First-principles data

| Formula | Functional | r(Cu-I) between the central atom and the ligand [Å] | Partial charge on the central Cu from IAO population analysis [e] | Atoms-in-molecules (AIM) charge of the central Cu atom [e] | Distance between the two central atoms [Å] |
|---|---|---|---|---|---|
| gaseous [CuI]2 | PBE0-D3(BJ) | 2.507 | 0.49 | 0.39 | 2.388 |